Calculated properties

clean Si(001)-(2×1), reaction BH3(g) → BH2* + H* (dissociative adsorption) at neighbouring atoms of two dimers in one row (bare Si and bare Si), in-plane supercell area 2.36 nm² by r2SCAN+rVV10 => zero-point correction to the adsorption energy before reaction 0.10 eV